compound & symmetry & system & theory & remark & result \\
\hline
wurtzite AlN & P63mc & Zn on Al's site next to a vacancy of Al, charge 0, spin 1, about Cs symmetry & DD-PBE0 on HSE06 geometries & the ground state is unsure; may be spin-contaminated & net spin on all the Al atoms 0.02 electrons; net spin on all the N atoms 1.99 electrons; net spin on all the Zn atoms -0.01 electrons \\
α-Al2O3 & - & Ge-F pair (Ge_Al–F_O), q = -1, S = 1/2, approximately C1 symmetry & HSE06 & this charge is never the stable one & net spin on all the Al atoms 0.07 electrons; net spin on all the F atoms 0.02 electrons; net spin on all the Ge atoms 0.56 electrons; net spin on all the O atoms 0.36 electrons \\